Simulation summary

compound	case	method	remark	result
hydroxylated (010) surface of β-Ga2O3 with OH densities of 5.8 nm⁻² (terminal) and 5.8 nm⁻² (bridging)	surface Ga atom (bonded to 5 O, and to O of the adsorbate; 1.8 Å below the adsorbate-free surface's top heavy atom) beside the adsorbed product of the step O-GaMe2* + H2O → O-GaMe(OH)* + CH4 (earlier: GaMe3 binds at O-H and loses Me as CH4), coverage 0.73 per nm²	PBEsol ΔSCF on r2SCAN+rVV10 geometries	its lab check passed, but had no case like this; the product may have lower forms	core-level Ga 2p3/2 binding-energy shift (relative to the substrate's own line) -0.18 eV
am-InGaZnO4 with a surface OH concentration of 6.9 per nm²	Ga atom (in C2H7GaNO; bonded to O and N, and to 2 O of the surface) of the adsorbed product of the step O-Ga(NMe2)2* + H2O → O-Ga(NMe2)(OH)* + HNMe2 (earlier: Ga(NMe2)3 monomer binds at O-H and loses NMe2 as HNMe2), coverage 0.86 per nm²	r2SCAN ΔSCF on r2SCAN+rVV10 geometries	its lab check passed, but had no case like this; one small patch, and a learned potential made the glass; the surface is metastable, as it has a lower form; the product may have lower forms	core-level Ga 2p3/2 binding-energy shift (relative to the substrate's own line) 0.70 eV; initial-state part of the Ga 2p3/2 shift (relative to the substrate's own line) 0.32 eV; final-state (screening) part of the Ga 2p3/2 shift (relative to the substrate's own line) 0.38 eV
pristine In0.5Ga0.5As(110)	surface Ga atom (bonded to 3 As, and to O of the adsorbate; 0.5 Å below the adsorbate-free surface's top heavy atom) beside intact adsorbed hexafluoroacetylacetone (enol), coverage 0.69 per nm²	HSE06 ΔSCF on r2SCAN+rVV10 geometries	its lab check passed, but had no case like this; the alloy is an ordered stand-in	core-level Ga 2p3/2 binding-energy shift (relative to the substrate's own line) -0.20 eV
pristine GaN(10-10)	surface Ga atom (bonded to 3 N, and to Cl of the adsorbate; 0.1 Å below the adsorbate-free surface's top heavy atom; one of 2 alike) beside reacted Si2Cl6 (split into Cl4Si2 (on Ga and N) and 2 × Cl (on Ga)), coverage 1.01 per nm²	r2SCAN ΔSCF on r2SCAN+rVV10 geometries	its lab check passed, but had no case like this; other products may be lower	core-level Ga 2p3/2 binding-energy shift (relative to the substrate's own line) 1.24 eV; initial-state part of the Ga 2p3/2 shift (relative to the substrate's own line) 1.20 eV; final-state (screening) part of the Ga 2p3/2 shift (relative to the substrate's own line) 0.04 eV